Crystal & Symmetry & Case & Method & Result \\
\hline
CrCo (001) surface & Pmma & thickness t = 8.6 Å & PBEsol+DMFT & theoretical band gap Eg 0.00 eV \\
Ti5In6 & Immm & (001) surface, 13.2 Å film & GGA-PBEsol & work function Φ 3.97 eV \\
Sc₃RuAg₂ (110) surface & P4/mmm & thickness t = 9.2 Å & r²SCAN & work function Φ 3.73 eV \\
MgAg₂SnTe₂Se₂ & Fmm2 & - & HSE & formation energy per atom -0.50 eV atom⁻¹ \\